Simulation summary

Crystal & Space group & Case & Method & Energy difference ΔE with respect to the unstrained lattice [meV/atom] & Mean in-plane normal stress in the tension-positive convention [GPa] \\
\hline
GeSi2 & P-3m1 & +1% biaxial strain in the (0001) plane, other dimensions held & GFN1-xTB (tight binding) & 2.631 & 1.795 \\
AlSnTe3 & P-31m & -2% biaxial strain in the (0001) plane & r²SCAN+rVV10 & 9.415 & -2.430 \\